Calculations on a Zn atom (bonded to 4 O at 1.92 to 2.07 Å) in low-density non-crystalline InGaZnO₄ (mass density 5.24 g/cm³) (defect-free, quenched sample 5) with r²SCAN with semicore states (remark: such values missed their lab check; a learned potential made the glass) yield a quadrupole coupling C_Q of ⁶⁷Zn of -16.4 MHz.
With r²SCAN, we obtain for Ge on N's site in beta-Si3N4 (space group P63/m) (on the N site with 3 Si neighbours at a mean 1.74 Å, net spin 1 μB at charge 0 and 0 μB at charge -1, in a metastable form at charge 0) (remark: one charge is never the lowest (negative U); it has rearranged away from the named sites) a mass-weighted displacement ΔQ between the charge states (0/-1) of 6.59 amu^½ Å and a largest displacement of an atom between the charge states (0/-1) of 0.72 Å.
With r²SCAN+rVV10//rev-vdW-DF2, we obtain for atomic O adsorbed on Ru(0001) precovered with 9.8 O per nm² (1.02 nm² cell) (remark: the same calculation in rev-vdW-DF2 missed its lab check on clean surfaces) a formation energy (against H2O(g) and H2(g)) of 0.32 eV and a change in adsorption energy from the clean surface (positive if weaker) of 1.04 eV.
With HSE06 on r²SCAN+rVV10 geometries, we obtain for monoclinic (P21/c) HfO2 with Si on 6.25% of the cation sites and uncompensated vacancies on 1.56% of the O sites (stress-free, one quasi-random Hf30Si2O63 cell) (remark: not checked against measurements) an energy relative to the polar Pca21 phase of -73.9 meV per formula unit.